Simulation summary

Q: What does ωB97X-D3(BJ) give for gaseous As(tBu) (name: (tert-butyl)arsenic)?
A: The arsenic–carbon distance (centre to ligand) is 1.981 Å.

Q: What does ωB97X-D3(BJ) give for gaseous As(iPr)Cl2 (name: dichloro(isopropyl)arsine)?
A: The arsenic–carbon distance (centre to ligand) is 1.961 Å, the arsenic–chlorine distance (centre to ligand) is 2.176 Å, the C–As–Cl angle is 98 ° and the θ(Cl–As–Cl) is 100 °.

Q: What does ωB97X-D3(BJ) give for gaseous As(tBu)⁻ (doublet, anion of: (tert-butyl)arsenic)?
A: The arsenic–carbon distance (centre to ligand) is 2.024 Å.

Task: estimate the ωB97X-D3(BJ) result for gaseous AsMe2(SMe) (name: (methanethiolato)dimethylarsine).
Answer: arsenic–carbon distance (centre to ligand) 1.956 Å, distance between As and S 2.224 Å, θ(C–As–C) 97 °, smallest C–As–S valence angle 96 ° and maximum C-As-S angle 99 °

Q: What does PBE0-D3(BJ) give for gaseous AsMe2(OtBu)?
A: The As-L bond length (L bound through C) is 1.949 Å, the As-L bond length (L bound through O) is 1.808 Å, the central As atomic charge from intrinsic atomic orbitals is 0.78 e and the QTAIM atomic charge q(As) at the central atom is 1.19 e.

Task: estimate the ωB97X-D3(BJ) result for gaseous As(CF3)3 (name: tris(trifluoromethyl)arsine).
Answer: arsenic–carbon distance (centre to ligand) 2.009 Å and θ(C–As–C) 96 °

Q: What does PBE0-D3(BJ) give for gaseous As(tBu)Cl2?
A: The As-L bond length (L bound through C) is 1.994 Å, the As-L bond length (L bound through Cl) is 2.186 Å, the central As atomic charge from intrinsic atomic orbitals is 0.69 e and the QTAIM atomic charge q(As) at the central atom is 1.15 e.